{"formula": "Ti₂SiMoC₄", "sg": "P3m1", "xc": "DFT-PBEsol", "density of electronic states g(E) within roughly 0.2 eV on either side of the Fermi level [states/eV per atom]": 0.281, "arithmetic mean of the Voigt and Reuss shear moduli [GPa]": 57.51, "polycrystalline Young's modulus (Hill) [GPa]": 157.2, "elastic modulus C11 [GPa]": 299.1, "elastic modulus C12 [GPa]": 142.9, "elastic modulus C13 [GPa]": 138.1}
{"formula": "Sr2HfTiSe6", "sg": "P4mm", "case": "at 1.5 GPa", "xc": "DFT (LDA)", "density of electronic states g(E) within roughly 0.2 eV on either side of the Fermi level [states/eV per atom]": 0.188}
{"formula": "Ti₄CoHg", "sg": "P4/mmm", "xc": "DFT (r2SCAN)", "density of electronic states g(E) within roughly 0.2 eV on either side of the Fermi level [states/eV per atom]": 0.601, "near-E_F spin polarization [%]": 9.62, "highest spin magnetic moment among all atomic sites [Bohr magnetons]": 1.223}
{"formula": "TiTeSe2", "sg": "Pm", "xc": "mBEEF", "remark": "doubtful: the average over energy may be far from the value at the Fermi level itself, and can even change the other way", "density of electronic states g(E) within roughly 0.2 eV on either side of the Fermi level [states/eV per atom]": 0.155}
{"formula": "CdZr₃O", "sg": "Cmcm", "case": "on the lattice of MgZr3O", "xc": "r2SCAN+rVV10", "density of electronic states g(E) within roughly 0.2 eV on either side of the Fermi level [states/eV per atom]": 0.607}
{"formula": "Fe₂PtNi₄", "sg": "Imm2", "xc": "DFT-PBEsol", "density of electronic states g(E) within roughly 0.2 eV on either side of the Fermi level [states/eV per atom]": 1.026, "near-E_F spin polarization [%]": -63.72, "highest spin magnetic moment among all atomic sites [Bohr magnetons]": 2.698}
{"formula": "Nb2CSe2", "sg": "P-3m1", "xc": "vdW-DF3-opt2", "density of electronic states g(E) within roughly 0.2 eV on either side of the Fermi level [states/eV per atom]": 0.210}
{"formula": "Sr₂Cu₃O₅", "sg": "Cmmm", "xc": "mBEEF", "density of electronic states g(E) within roughly 0.2 eV on either side of the Fermi level [states/eV per atom]": 0.313}
{"formula": "VTa₂Se₄", "sg": "C2/m", "xc": "DFT (r2SCAN)", "density of electronic states g(E) within roughly 0.2 eV on either side of the Fermi level [states/eV per atom]": 0.392, "near-E_F spin polarization [%]": 38.77, "highest spin magnetic moment among all atomic sites [Bohr magnetons]": 2.245}
{"formula": "TaW₂N₃", "sg": "R32", "case": "on the lattice of TaV2N3", "xc": "hybrid DFT (HSE06)", "density of electronic states g(E) within roughly 0.2 eV on either side of the Fermi level [states/eV per atom]": 0.325, "arithmetic mean of the Voigt and Reuss shear moduli [GPa]": 295.7, "polycrystalline Young's modulus (Hill) [GPa]": 767.8, "elastic modulus C11 [GPa]": 977.5, "elastic modulus C12 [GPa]": 364.9, "elastic modulus C13 [GPa]": 473.9}
{"formula": "Ag₄In₃", "sg": "I4/mmm", "xc": "DFT-PBEsol", "remark": "doubtful", "density of electronic states g(E) within roughly 0.2 eV on either side of the Fermi level [states/eV per atom]": 0.267}
{"formula": "CdPd₂Zn", "sg": "Fm3̄m", "xc": "rMS-RPBEl", "density of electronic states g(E) within roughly 0.2 eV on either side of the Fermi level [states/eV per atom]": 0.417, "average Fermi velocity [10⁵ m/s]": 7.711}